DFT results

yttrium bismuth zirconium oxide (YBi15Zr16O56) in R-3m by DFT-HSE06 => calculated E_g (with SOC) 3.34 eV
MgCd16Zn7Se16S8 in Pm by HSEsol => calculated E_g (with SOC) 1.89 eV, density ρ 5.28 g cm⁻³, E_compound − E_competing phases 26 meV per atom